Computed values

compound	space group	case	theory	remark	result
Ni4AgCu	Amm2	-	SOGGA	doubtful: it includes the strain energy of another functional's geometry	formation energy per atom 0.18 eV atom⁻¹
ordered Mg0.5Zn0.5S	Cc	-	GGA-PBEsol	-	formation energy per atom -1.10 eV atom⁻¹
Mo4AlGeC2	P-6m2	-	PET-OMat-S (machine-learned potential)	without LO-TO splitting	highest optical phonon frequency at Γ 569 1/cm
Zr8CuNiGa2	P422	-	GGA-PBEsol	doubtful: the cell is unstable against strain in DFT	elastic constant C11 163.8 GPa; elastic constant C12 108.8 GPa; elastic constant C13 93.43 GPa; elastic constant C33 147.9 GPa; elastic constant C44 31.87 GPa
NbV4Rh	F-43m	+3% uniaxial strain along [001]	r²SCAN	-	D(E) averaged from about 0.2 eV below to about 0.2 eV above EF 1.236 states/eV per atom; strain energy 6.600 meV atom⁻¹; uniaxial tensile stress (negative in compression) 4.894 GPa
Sc4Pd5In	P4/mmm	-	SevenNet-l3i5 (machine-learned potential)	-	formation energy per atom -0.85 eV atom⁻¹
ZnAl2GeN4	I-42m	-	GGA-PBEsol	-	mean atomic volume 10.9 Å^3/atom
BaRu2GeP	I4mm	-	GGA-PBEsol	-	minimum optical phonon frequency ω_min at the Γ point (imaginary modes negative) 98.03 1/cm